ZrCl$_{4}$ at the mono-H-terminated Si(111) surface, one H per topmost Si, adsorbed as the whole molecule, 0.87 per square nanometre / ωB97M-V//r2SCAN+rVV10 (remark: not checked against measurements) / adsorption energy (negative if bound) -0.45 eV
hydroxylated monoclinic ZrO2(-111), with 4.5 bridging OH per nm², reaction Zr(NMe2)4 → Zr(NMe2)3* + NMe2* (Zr(NMe2)4 = tetrakis(dimethylamido)zirconium) at a full inhibitor layer of bis(dimethylamino)dimethylsilane (bound by SiMe2(NMe2)2 + H* → SiC4H12N* + C2H7N; 2.3 per nm²), 1.33 nm² cell, gas at 10 Pa / transition-state theory on r2SCAN+rVV10 (remark: not checked against measurements; from a constrained structure, not a true saddle; the final products' energy is unknown; the reference layer relaxed to a lower form; with estimated vibrations) / log10 of the net rate per site in s⁻¹, ignoring competing reactions (150 °C) -64.6 / log10 of the net rate per site in s⁻¹, ignoring competing reactions (250 °C) -53.8 / log10 of the net rate per site in s⁻¹, ignoring competing reactions (350 °C) -46.5
gaseous BH2(OEt), name: ethoxyborane / ωB97M-V//ωB97X-D3(BJ) / change in the cation's energy on relaxing from the neutral's geometry -0.85 eV
O-vacancy defect near the interface of an amorphous HfO$_{2}$ film on amorphous InGaZnO$_{4}$, at a depth of 4.0 Å in amorphous InGaZnO$_{4}$ from interface 1, 3-fold coordinated by Ga / DFT (r2SCAN) (remark: one site in one model; one charge is only metastable; the glass itself may hold the carrier; includes a wider rearrangement of the stack; not converged with the cell's size; a lower structure may be missing; the same calculation in HSE06 missed its lab check) / transition level above valence band of amorphous InGaZnO4 (+2/+1) 2.43 eV / transition level above valence band of amorphous InGaZnO4 (+2/0) 1.91 eV
polar o-Hf$_{0.5}$Zr$_{0.5}$O$_{2}$ with 6.25% of the cations replaced by Al and 1.56% of the O sites left vacant as compensation, σ = 0, one Hf$_{15}$Zr$_{15}$Al$_{2}$O$_{63}$ SQS supercell, coherent polarization reversal with polar/spacer layer exchange / DFT (r2SCAN) (remark: the same calculation in r2SCAN+rVV10 missed its lab check; real films switch at far lower fields) / intrinsic coercive field from the path's steepest slope (forward) 9.3 MV/cm / intrinsic coercive field from the path's steepest slope (backward) 6.0 MV/cm
unsupported (101) nanosheet comprising 5 cationic layers of orthorhombic Pca21-Hf$_{0.5}$Zr$_{0.5}$O$_{2}$, clean slab, c as the polar axis, Hf layers alternating with Zr layers / r2SCAN on r2SCAN+rVV10 geometries (remark: not checked against measurements) / energy of the crystal that it was cut from relative to the bulk monoclinic (P21/c) phase 54.6 meV per cation
gas-phase oxidative addition Ir(C2H4)(acac) + SiH4 → IrH(C2H4)(SiH3)(acac), acac: acetylacetonate / ωB97X-D3(BJ) / Hirshfeld charge on the Ir in the product 0.15 e
N(ads) on Rh(111) predosed with N to 6.0 atoms per nm², A = 1.01 nm² / rev-vdW-DF2 (remark: this method missed its lab check on clean surfaces; the layer rearranges into a lower form than its reference) / formation energy (against NH3(g) and H2(g)) 1.15 eV / change in adsorption energy from the clean surface (positive if weaker) 0.80 eV
a-InZnO (In:Zn = 1:3), O atom (neighbours Zn at 1.88 Å (which has 3 O), In at 2.13 Å (5 O), In at 2.26 Å (6 O), In at 2.41 Å (5 O); 2.52 Å from the defect) at an O vacancy (charge +1; the missing O was bonded to 2 In and 2 Zn; nearest metals Zn at 1.8 Å, In at 2.1 Å, Zn at 2.2 Å, In at 2.9 Å and Zn at 3.0 Å) / DFT (r2SCAN) (remark: a learned potential made the glass; it may ionize in a larger cell; this form is never the stable one in HSE06) / net s spin on the atom (in its PAW sphere) 0.006 electrons / net p spin on the atom (in its PAW sphere) 0.047 electrons
bulk solid ZnO (P63mc), etch reaction ZnO(s) + 2 HCl(g) + 2 pyridine(g) → ZnCl2(py)2(g) + H2O(g) (py = pyridine) / ωB97M-V//r2SCAN+rVV10 (remark: only r2SCAN+rVV10 has a lab check's verdict) / overall reaction energy per atom removed -2.08 eV
amorphous SiO$_{2}$ with 4.1 OH per 100 Å² of surface, reaction O-[C5H13O2Si]* + Ru(EtCp)2 → O-Ru(EtCp)* + [C5H13O2Si]EtCp (Ru(EtCp)2 = bis(ethylcyclopentadienyl)ruthenium) at a full inhibitor layer of trimethoxy(propyl)silane (bound by Si(nPr)(OMe)3 + H* → SiC5H13O2* + CH4O; 2.8 per nm²), supercell area of 1.45 nm² / rev-vdW-DF2//r2SCAN+rVV10 (remark: not checked against measurements; from a constrained structure, not a true saddle; one patch of a glass that a learned potential made; the slab has a lower form) / transition-state energy (relative to the separated reactants) 5.08 eV / activation barrier (from the adsorbed state) 5.67 eV
bare NiSi(010), in the setting Pnma, whose b is the shortest axis, etch step HBr(g) → Br (on 2 Ni and 1 Si) + H (on 1 Si) (HBr breaking its H-Br bond), 1.13 nm² cell / r2SCAN+rVV10 (remark: not checked against measurements; the surface is metastable, as it has a lower form) / adsorption energy before reaction (negative if bound) -0.34 eV / reaction energy (from the separated reactants to the product) -1.97 eV
Ru(0001), with a quarter layer of O in hcp hollows (2×2), C atom (in C5H5; bonded to H and 2 C, and to Ru of the surface; C-C 1.42 to 1.46 Å, C-surface Ru 2.40 Å; one of 2 alike) of the adsorbed product of the step RuCp2 → Ru(C5H5)* + C5H5*, coverage 0.99 per nm² / r2SCAN+rVV10 (remark: the product may have lower forms) / bond length C-H 1.08 Å / height above the adsorbate-free surface's top heavy atom 1.0 Å
SiH(NMe2)3 adsorbed on bare Ni(111), adsorbed as the whole molecule, 1.20 per square nanometre / vdW-DF2 (remark: at best metastable, as a reacted form is lower in r2SCAN+rVV10) / shortest bond from adsorbate H to surface Ni 1.76 Å
beta-Si$_{3}$N$_{4}$, point defect C$_\text{Si}$, charge -1, spin 1/2, about C1 symmetry, nucleus: Si with 4 N at 1.73 to 1.75 Å, 2.71 Å from the atom with the most spin / hybrid DFT (HSE06) (remark: this charge is never the stable one; the isotropic part lacks core polarization) / principal ²⁹Si hyperfine value (smallest in size) -20.7 MHz / principal ²⁹Si hyperfine value (middle in size) -21.6 MHz / principal ²⁹Si hyperfine value (largest in size) -28.2 MHz
aqueous conversion of [Ta(NO2)(OH)4(H2O)] (distorted octahedral, singlet, ligand bound by 1 O) to [Ta(NO2)(OH)4] (octahedral, singlet, ligand bound by 2 O), balanced by liquid water; ligand, in any protonation state: nitrite / PBE0-D3(BJ)/SMD//B3LYP-D4 with no outer waters (remark: not checked against measurements) / standard Gibbs energy change at 25 °C 9.6 kJ/mol